hexagonal SrCu2 [#191] | BEEF-vdW | C13: 27.53 GPa | C33: 49.79 GPa | C44: 24.54 GPa | orientationally averaged unscreened plasma frequency: 5.014 eV | ħω_p,ab: 5.379 eV | Drude plasma energy ħω_p along the c axis: 4.191 eV
trigonal ordered InP0.5As0.5 [#156], biaxial ε_∥ = +2.4%, (0001) plane | HSE06 hybrid DFT | calculated lowest direct band-gap energy E_dir: 0.477 eV
tau-manganese aluminum [#123] | DFT (PBEsol) | net spin moment: 1.1 μB per atom
trigonal ordered GaTe0.125Se0.875 [#156], uniaxial strain ε = +0.75% along [11-20] | PET-MAD-S 1.6+D3(BJ) (machine-learned potential) | strain energy: 0.385 meV atom⁻¹ | uniaxial stress (tension positive): 0.643 GPa
KNa2POS3 [Cm] | r²SCAN+D3(BJ)-ATM | calculated lowest direct band-gap energy E_dir: 3.627 eV
BaCu2S2 [I41/amd], -1% biaxial strain in the (001) plane | r2SCAN meta-GGA | strain energy: 1.084 meV atom⁻¹ | direction-averaged in-plane stress σ_ip (positive for tension): -0.707 GPa
rhombohedral PbMgC2O6 [#148] | HISS (remark: without LO-TO splitting) | highest-frequency Γ mode without LO–TO splitting: 1527 cm^-1
rhombohedral InGa5BN7 [#160] | HSE06 hybrid DFT | electron effective mass m*: 0.22 m_e
Ta3S2 [I4/mmm] | vdW-DF2 (remark: without LO-TO splitting) | highest-frequency Γ mode without LO–TO splitting: 276 cm^-1
tetragonal Cu4TiTe4 [#121], at a pressure of 2 GPa | WC+SOC | calculated band gap: 0.8 eV
Al4HfTiO10 [Amm2] | DFT-LDA | electron effective mass m*: 3.78 m_e
trigonal RhPtNiAl3 [#156], biaxial ε_∥ = -4.5%, (0001) plane | r2SCAN meta-GGA | mean density of states in a window of roughly ±0.2 eV centred on E_F: 0.479 states/eV per atom | orientationally averaged unscreened plasma frequency: 6.179 eV | ħω_p,ab: 6.139 eV | Drude plasma energy ħω_p along the c axis: 6.260 eV | ρ × λ (directional average): 9.033 10⁻¹⁶ Ω m² | bulk resistivity × MFP, basal plane: 9.367 10⁻¹⁶ Ω m²
RbIrS2 [R-3m] | WC | electron effective mass m*: 0.36 m_e
tetragonal Zr2Cd3 [#129] | MACE-MPA-0 (machine-learned potential) | E_form: -0.1 eV per atom
tetragonal B4P2AsSb [#115] | GFN1-xTB (tight binding) | compression modulus: 148 GPa
CGe2Si5 [Pmm2] | optB88-vdW | volume per atom: 19 A^3/atom